## GeMgN4Sr3 (space group Pnna)
evGW0 from r²SCAN results
evGW0 direct band gap: 2.96 eV

## InSSe (space group P2_1/c)
evGW0 from r²SCAN results
evGW0 direct band gap: 2.65 eV

## CCl2N2Sr2 (space group C2/m)
evGW0 from r²SCAN results
evGW0 direct band gap: 7.35 eV